First-principles data

At the PBE+D3(BJ) level, ZrSSe [C2/m] (on the lattice of SnSSe) (remark: doubtful) shows a static permittivity of 42.1.
According to DFT (PBE), AlN$_{6}$Sc$_{5}$ [C2/m, No. 12] (+1% axial strain along [100] at fixed cross-section) has a theoretical smallest direct gap of 0.245 eV.